First-principles data

- InGaZnO4 (amorphous, low density, 4.75 g/cm³), Zn atom (bonded to 4 O; 2.61 Å from the defect) at interstitial H (charge +1; as a hydroxyl; nearest metals Zn at 2.5 Å, In at 2.6 Å, Ga at 2.6 Å, Zn at 2.6 Å and Zn at 2.8 Å): LAK on r²SCAN geometries (remark: such values missed their lab check; a learned potential made the glass; includes a lasting rearrangement of the glass) ⁶⁷Zn NQCC (C_Q) 24.0 MHz